Computed values

GeS<sub>2</sub>Sb<sub>2</sub>Te<sub>2</sub> (I-4m2, tetragonal) by DFT (PBEsol) → formation energy -0.03 eV/atom
ordered Zr<sub>0.5</sub>Ti<sub>0.5</sub>O<sub>2</sub> (I-4m2, tetragonal) by r2SCAN meta-GGA → formation energy -3.52 eV/atom [experiment: ZrTiO4 (Pbcn): formation enthalpy -2024.1 kJ/mol, or -3.4964 eV/atom (298 K)]
AsIn<sub>4</sub>P<sub>2</sub>Sb (Pm, monoclinic) by r2SCAN meta-GGA → formation energy -0.30 eV/atom
C<sub>2</sub>WZr (P-6m2, hexagonal) by r2SCAN meta-GGA → formation energy -0.18 eV/atom
Pb<sub>2</sub>SSe<sub>5</sub>Sn<sub>6</sub>Te<sub>2</sub> (Pm, monoclinic) by DFT (PBEsol) → formation energy -0.41 eV/atom
MgSSeZn (Pmm2, orthorhombic) by PET-OMat-S (machine-learned potential) → formation energy -1.03 eV/atom
NiSi<sub>2</sub>Zr (Pmm2, orthorhombic) by DFT (PBE) (remark: doubtful: it includes the strain energy of another functional's geometry) → formation energy -0.47 eV/atom
ordered W<sub>0.6</sub>Mo<sub>0.4</sub>Si<sub>2</sub> (C2/m, monoclinic) by DFT (PBE) (remark: doubtful: it includes the strain energy of another functional's geometry) → formation energy -0.38 eV/atom
BiScSnTe<sub>4</sub> (R3m, rhombohedral) by rev-vdW-DF2 → formation energy -0.59 eV/atom
AlLu<sub>2</sub>O<sub>6</sub>Sc (R-3, rhombohedral), ordered R-3 structure with 36% unlike-atom pairs by DFT (PBE) (remark: doubtful: it includes the strain energy of another functional's geometry) → formation energy -3.27 eV/atom
MgO<sub>3</sub>Zn<sub>2</sub> (C2/m, monoclinic), ordered C2/m structure with 44% unlike-atom pairs by PBE+D3(BJ) (remark: doubtful: it includes the strain energy of another functional's geometry) → formation energy -1.85 eV/atom
N<sub>2</sub>TiW (P-6, hexagonal) by SevenNet-l3i5 (machine-learned potential) → formation energy -0.85 eV/atom
Ba<sub>7</sub>Co<sub>4</sub>Ge<sub>9</sub> (Fmm2, orthorhombic) by DFT (PBE) → formation energy -0.39 eV/atom
GaN<sub>3</sub>ScY (Imm2, orthorhombic) by DFT (PBE) (remark: doubtful: it includes the strain energy of another functional's geometry) → formation energy -1.10 eV/atom
C<sub>2</sub>Co<sub>3</sub>Fe<sub>3</sub>Zn<sub>2</sub> (P4mm, tetragonal) by SevenNet-l3i5 (machine-learned potential) → formation energy -0.06 eV/atom
As<sub>2</sub>Nb<sub>3</sub>Sb<sub>2</sub>Ta (Cm, monoclinic) by DFT (PBE) → formation energy -0.35 eV/atom